r2SCAN+rVV10 gives Ta(NMe2)5 adsorbed on Si(100)-(2×1), with one H on each dimer atom (coverage 0.85 per nm², intact) a closest-contact distance between adsorbate Ta and surface H atoms not bonded to each other of 3.17 Å and a largest change in tantalum-nitrogen bond length on adsorption of 0.012 Å.
r2SCAN+rVV10 gives TiN(111) with 1 ML NH on the next N sites and adsorbed TaCl5 (coverage 1.08 per nm², intact) (remark: an idealized termination) a closest-contact distance between adsorbate Ta and surface H atoms not bonded to each other of 3.21 Å and a largest change in tantalum-chlorine bond length on adsorption of 0.074 Å.